First-principles data

Calculations on GaAl2B2As5 (space group R3m) with PET-OMat-S+D3(BJ) (machine-learned potential) yield a frequency of the lowest Γ-point optical mode (negative values denote imaginary frequencies) of 48.44 cm-1.